DFT results

| Compound | Case | Method | Remark | Zero-point vibrational contribution to the energy of reaction, with the separated reactants as the zero of energy and the product as the final state [eV] |
|---|---|---|---|---|
| unpassivated, adsorbate-free Si(001) surface, 2×1 | reaction SiHCl3(g) → SiCl3* + H* (dissociative adsorption) at neighbouring atoms of two dimers in one row (bare Si and bare Si), 2.36 nm² cell | r2SCAN+rVV10 | the path was followed in a higher electronic state | 0.02 |